rock-salt gallium telluride | hybrid DFT (HSE06) | electronic density of states near the Fermi level (within about 0.2 eV): 0.387 states/eV per atom | mean Fermi speed: 11.68 10⁵ m/s
MgHgTh2N4 (Pmm2) | DFT-PBEsol | ΔHf: -0.96 eV per atom
V3Co (Pm-3n) | LAK | calculated Eg: 0.00 eV
Zn3Se2S (Cmc2_1) | DFT-PBEsol | V/N: 21.3 A^3/atom
Ti3C2N (I4/mmm) | HISS | electronic density of states near the Fermi level (within about 0.2 eV): 0.171 states/eV per atom
AgHg2GaSe4 (I-42m) | DFT-PBEsol | compression modulus: 56 GPa
Ag3As11 (Cm), (001) biaxial strain, ε = -2% | hybrid DFT (HSE06) | lattice constant a: 13.93 angstrom | cell parameter along the b axis: 7.998 angstrom | c lattice constant: 7.116 angstrom | density: 5.534 g/cm^3 | ⟨dNN⟩: 2.459 angstrom | smallest first-neighbour distance of silver: 2.569 angstrom
NiCuAl2 (Fm-3m) | EAM (force field) | lowest optical phonon frequency at Γ (imaginary shown as negative): 152.3 cm^-1
Sr2AgCd (Amm2), at the lattice parameters of Sr2AgZn | hybrid DFT (HSE06) | calculated Eg: 0.00 eV
rock-salt tin monophosphide | SG4 | electronic density of states near the Fermi level (within about 0.2 eV): 0.309 states/eV per atom | mean Fermi speed: 14.32 10⁵ m/s
PbCdBr2I2 (C2/m) | DFT (LDA) | lowest optical phonon frequency at Γ (imaginary shown as negative): 32.65 cm^-1
Li4CuNBrCl (Imm2), -0.5% biaxial strain in the (010) plane | DFT-PBEsol (remark: doubtful) | low-frequency dielectric constant: 9.5
Co2HfGa (P4/mmm) | HSE12 | electronic density of states near the Fermi level (within about 0.4 eV): 0.278 states/eV per atom
ordered Sn0.1Si0.4Ge0.5 (Imm2) | GFN1-xTB (tight binding) | V/N: 23.9 A^3/atom
1T-NbTe2 (P-3m1), at 1 GPa | optB88-vdW | electronic density of states near the Fermi level (within about 0.2 eV): 0.707 states/eV per atom | mean Fermi speed: 4.049 10⁵ m/s
Ca4Pt (P2/m) | hybrid DFT (HSE06) | calculated Eg: 0.00 eV